Calculated properties

Compound	Symmetry	System	Theory	Remark	Result
β-N4Si3	-	carbon interstitial, N↑ − N↓ equivalent to 1 μB at q = -3 and 0 μB at q = -4, higher-lying local minimum at q = -3	r2SCAN	one charge is never the lowest (negative U); the same atoms are lower as another defect; an unsure charge correction; this method missed its lab check	transition level above valence band (-3/-4) 3.48 eV; transition level below conduction band (-3/-4) 1.51 eV
HfZrO4	Pc	Mg on Hf's site, net spin 0 μB at charge 0 and 1 μB at charge -1	HISS	the same atoms are lower as another defect; one charge is never the lowest (negative U); this method missed its lab check	transition level above valence band (0/-1) 2.24 eV; transition level below conduction band (0/-1) 4.25 eV
h-BN	P63/mmc	interstitial As	G₀W₀@r2SCAN + r2SCAN+rVV10 relaxation energies	a lower state may be missing; a charge may not be stable; an unsure finite-size correction; the host's gap may be too narrow; not converged with the cell's size; not checked against measurements	transition level above valence band (+3/+2) 0.38 eV
C	Fd-3m	interstitial Al	DD-RSH-CAM	a lower state may be missing; not converged with the cell's size; this method missed its lab check	transition level above valence band (0/-1) 2.58 eV; transition level below conduction band (0/-1) 2.97 eV; transition level above valence band (-1/-2) 4.70 eV; transition level below conduction band (-1/-2) 0.85 eV
substitutional Cl at the S site in a freestanding 2H-MoS2 monolayer under a compressive biaxial strain of 2%	-	-	HSE06	such values missed their lab check	transition level above valence band (+1/0) 1.43 eV; transition level below conduction band (+1/0) 1.07 eV; transition level relative to the vacuum level (+1/0) -4.85 eV; transition level above valence band (0/-1) 2.37 eV; transition level below conduction band (0/-1) 0.13 eV; transition level relative to the vacuum level (0/-1) -3.91 eV
Al7GaN8	Cm, no. 8	zinc interstitial, ordered phase of the alloy	DD-RSH-CAM	a lower state may be missing; this method missed its lab check	transition level above valence band (+2/0) 4.54 eV; transition level below conduction band (+2/0) 1.44 eV
diamond cubic Si	Fd-3m, no. 227	yttrium interstitial, total magnetic moment 0 μB for q = +3 and 1 μB for q = +2	HISS	this method missed its lab check	transition level above valence band (+3/+2) 0.46 eV; transition level below conduction band (+3/+2) 0.96 eV
trigonal LiNbO3	-	tungsten interstitial	DD-RSH-CAM	a lower state may be missing; spin-orbit coupling matters here, and is left out; less sure for a partly filled d or f shell; the guest may have taken a host atom's site; this method missed its lab check	transition level above valence band (+5/+3) 4.38 eV; transition level below conduction band (+5/+3) 1.91 eV; transition level above valence band (+3/+1) 4.85 eV; transition level below conduction band (+3/+1) 1.44 eV
beta-Ga2O3	C2/m	N on O's site, on the O site with 3 Ga neighbours at a mean 1.91 Å, net spin 1 μB at charge +2 and 0 μB at charge +1, in a metastable form at charge +1	HISS	this method missed its lab check	transition level above valence band (+2/+1) 2.86 eV; transition level below conduction band (+2/+1) 2.53 eV
alpha-GeTe	R3m	B on Ge's site	G₀W₀@r2SCAN + r2SCAN+rVV10 relaxation energies	spin-orbit coupling matters here, and is left out; a charge may not be stable; not converged with the cell's size; not checked against measurements	transition level above valence band (0/-1) 0.60 eV
substrate-free 1L black phosphorus (phosphorene) with one adsorbed K atom	-	-	dielectric-dependent range-separated hybrid r2SCAN	depends on the cell's size; such values missed their lab check	transition level above valence band (+1/0) 1.30 eV; transition level below conduction band (+1/0) 0.85 eV; transition level relative to the vacuum level (+1/0) -4.46 eV; transition level above valence band (0/-1) 2.01 eV; transition level below conduction band (0/-1) 0.14 eV; transition level relative to the vacuum level (0/-1) -3.74 eV
α-quartz SiO2	P3221	interstitial Fe, net spin 3 μB at charge -1 and 2 μB at charge -2, in a metastable form at charge -1	DD-r2SCAN	-	transition level above valence band (-1/-2) 8.77 eV; transition level below conduction band (-1/-2) 1.81 eV
zinc-blende CSi	-	substitutional tantalum impurity at the silicon site	HSE06 + a hydrogenic model with r2SCAN's band mass	spin-orbit coupling matters here, and is left out; less sure for a partly filled d or f shell	transition level above valence band (+1/0) 2.19 eV; transition level below conduction band (+1/0) 0.04 eV
hexagonal La2O3	P-3m1	Ce on La's site	r2SCAN with HSE06 band edges	less sure for a partly filled d or f shell; r2SCAN misplaces the host's 4f levels; the host's gap may be too narrow; not checked against measurements	transition level above valence band (+1/0) 3.10 eV; transition level below conduction band (+1/0) 2.18 eV
InAl7N8	Cm	Ag on In's site, an ordered alloy	r2SCAN with HSE06 band edges + a polaron self-interaction correction	less sure for a partly filled d or f shell; the host's gap may be too narrow	transition level above valence band (-1/-2) 2.81 eV; transition level below conduction band (-1/-2) 1.72 eV
Co atom inserted into amorphous Si3N4	-	cell average, taking the minimum-energy configuration from each cell	r2SCAN	not checked against measurements; a learned potential made the glass; the guest binds to a flaw of the glass in some cells; charge or spin leaves the guest in some cells; an electronic state is unsure; inside a band	transition level above valence band (+3/+2) -0.71 eV
monoclinic HfO2	P21/c	Li on Hf's site, net spin 2 μB at charge +1 and 1 μB at charge 0	HSE06	the same atoms are lower as another defect	transition level above valence band (+1/0) 0.61 eV; transition level below conduction band (+1/0) 5.11 eV
S-substitutional Sb in freestanding ML 1T-SnS2	-	-	r2SCAN+rVV10+SOC	such values missed their lab check	transition level above valence band (0/-1) 1.27 eV; transition level below conduction band (0/-1) 0.68 eV; transition level relative to the vacuum level (0/-1) -5.84 eV
corundum (Al2O3)	-	substitutional phosphorus impurity at the aluminum site	DD-RSH-CAM	a charge may not be stable; the host's gap may be too wide	transition level above valence band (-2/-3) 8.29 eV; transition level below conduction band (-2/-3) 1.69 eV; transition level above valence band (-3/-4) 8.45 eV; transition level below conduction band (-3/-4) 1.53 eV
complex of Cr_W and a nearby H adatom in unsupported monolayer 2H-WS2	-	-	HSE06	such values missed their lab check	transition level above valence band (+1/0) 0.16 eV; transition level below conduction band (+1/0) 2.20 eV; transition level relative to the vacuum level (+1/0) -5.96 eV; transition level above valence band (0/-1) 1.74 eV; transition level below conduction band (0/-1) 0.62 eV; transition level relative to the vacuum level (0/-1) -4.37 eV
2H-WSe2	P63/mmc	Pt on W's site	r2SCAN+rVV10 with HSE06 band edges	spin-orbit coupling matters here, and is left out; not converged with the cell's size; less sure for a partly filled d or f shell	transition level above valence band (+1/0) 0.26 eV; transition level below conduction band (+1/0) 1.24 eV
tetragonal O2Zr	-	substitutional silicon impurity at the oxygen site	HSE06	an unsure finite-size correction; the host's gap may be too narrow	transition level above valence band (+6/+4) 4.55 eV; transition level below conduction band (+6/+4) 1.18 eV
hexagonal GaN	-	iridium interstitial, lowest-energy configuration for each charge state	HSE06	not checked against measurements	transition level above valence band (+1/0) 2.27 eV; pressure coefficient of the transition level's height above the valence band (+1/0) 5 meV/GPa; pressure coefficient of the transition level's depth below the conduction band (+1/0) 33 meV/GPa
Ta on Mo's site beside a vacancy of Te in free-standing monolayer 2H-MoTe2	-	-	HSE06	such values missed their lab check	transition level above valence band (+1/0) -0.12 eV; transition level below conduction band (+1/0) 1.69 eV; transition level relative to the vacuum level (+1/0) -5.34 eV; transition level above valence band (0/-1) 0.56 eV; transition level below conduction band (0/-1) 1.01 eV; transition level relative to the vacuum level (0/-1) -4.65 eV